| Crystal | Space group | Method | Mixing energy relative to ZnO and MgO in the Fm-3m structure [meV/atom] |
|---|---|---|---|
| MgZn7O8 | Fm-3m | DFT-PBEsol | -2.249 |